Calculated properties

r2SCAN meta-GGA predicts that Er(HSO4)3-II has a shortest H–O bond length of 0.99 Å, a shortest S–O bond length of 1.44 Å and a shortest Er–O bond length of 2.23 Å. r²SCAN+U predicts that NaLi2Co(CO3)(PO4) in P2_1 has a shortest C–O bond length of 1.28 Å, a shortest P–O bond length of 1.53 Å, a shortest Li–O bond length of 1.91 Å, a shortest Co–O bond length of 2.03 Å and a shortest Na–O bond length of 2.30 Å. r²SCAN+rVV10 predicts that KAg2NbBr8 in P-1 has a shortest Nb–Br bond length of 2.51 Å, a shortest Ag–Br bond length of 2.62 Å and a shortest K–Br bond length of 3.19 Å. r2SCAN meta-GGA predicts that MnPt9Sb2 in P4/mmm has a shortest Mn–Pt bond length of 2.78 Å, a closest Pt–Pt contact distance of 2.78 Å and a shortest Pt–Sb bond length of 2.78 Å. r2SCAN meta-GGA predicts that SrLa8Ir4 in C2/m has a shortest La–Ir bond length of 2.87 Å and a shortest Sr–La bond length of 4.26 Å. r2SCAN meta-GGA gives LiTlTc2O8 in C2/m a shortest Tc–O bond length of 1.70 Å, a shortest Li–O bond length of 2.03 Å and a shortest Tl–O bond length of 2.84 Å. r2SCAN meta-GGA predicts that Na2CdGeF8 in Cmmm has a shortest Ge–F bond length of 1.79 Å, a shortest Cd–F bond length of 2.05 Å and a shortest Na–F bond length of 2.21 Å. r²SCAN+rVV10 gives PdAu2Bi4 in C2/m a shortest Au–Bi bond length of 2.83 Å and a shortest Pd–Bi bond length of 2.84 Å. r2SCAN meta-GGA predicts that Y2CoNiB2N2 in P-4m2 has a shortest B–N bond length of 1.49 Å, a shortest Co–B bond length of 2.08 Å, a shortest Ni–B bond length of 2.08 Å and a shortest Y–N bond length of 2.36 Å. r2SCAN meta-GGA predicts that Ti6NbIn3 in P21/m has a shortest Ti–Nb bond length of 2.73 Å, a closest Ti–Ti contact distance of 2.82 Å and a shortest Ti–In bond length of 2.83 Å. r2SCAN meta-GGA predicts that Zr3Cu4 in I4/mmm has a closest Cu–Cu contact distance of 2.63 Å and a shortest Zr–Cu bond length of 2.72 Å. r²SCAN+rVV10 predicts that CuAsSe2 in Cm has a shortest Cu–Se bond length of 2.31 Å and a shortest As–Se bond length of 2.36 Å. r2SCAN meta-GGA gives Na3LiAg4Cl8 in R-3m a shortest Li–Cl bond length of 2.70 Å, a shortest Ag–Cl bond length of 2.76 Å and a shortest Na–Cl bond length of 2.77 Å. r2SCAN meta-GGA predicts that BaPd4Sn2 in I4/mcm has a closest Pd–Pd contact distance of 2.74 Å, a shortest Pd–Sn bond length of 2.78 Å and a shortest Ba–Pd bond length of 3.28 Å. r2SCAN meta-GGA predicts that SrPtZnGa2 in I-4m2 has a shortest Pt–Ga bond length of 2.54 Å, a shortest Zn–Ga bond length of 2.54 Å and a shortest Sr–Ga bond length of 3.36 Å. r2SCAN meta-GGA predicts that InTi3S6 in R-3 has a shortest Ti–S bond length of 2.42 Å and a shortest In–S bond length of 3.10 Å. r2SCAN meta-GGA predicts that Sc5Co4Si10 in P4/mbm has a shortest Co–Si bond length of 2.20 Å and a shortest Sc–Si bond length of 2.68 Å. r2SCAN meta-GGA gives Ag6Zn5 in C2/m a shortest Ag–Zn bond length of 2.69 Å and a closest Zn–Zn contact distance of 2.70 Å. r2SCAN meta-GGA predicts that LaCoSn3 in I4mm has a shortest Co–Sn bond length of 2.43 Å and a shortest La–Sn bond length of 3.37 Å. r2SCAN meta-GGA predicts that La4RuGa3 in Pmm2 has a shortest La–Ru bond length of 2.43 Å, a closest Ga–Ga contact distance of 2.60 Å, a shortest Ru–Ga bond length of 2.78 Å and a shortest La–Ga bond length of 3.14 Å. r2SCAN meta-GGA gives eta-carbide Mo4Co2C a shortest Mo–C bond length of 2.12 Å and a shortest Mo–Co bond length of 2.42 Å. r2SCAN meta-GGA gives Mg6RhAg3 in P2_1/m a shortest Mg–Rh bond length of 2.66 Å, a shortest Mg–Ag bond length of 2.74 Å and a closest Mg–Mg contact distance of 2.88 Å. r2SCAN meta-GGA predicts that Mg3Pt2Hg in P4/mmm has a shortest Mg–Pt bond length of 2.70 Å and a closest Hg–Hg contact distance of 3.06 Å. r²SCAN+rVV10 gives Y6IrCl10 in P-1 a shortest Y–Ir bond length of 2.62 Å and a shortest Y–Cl bond length of 2.66 Å.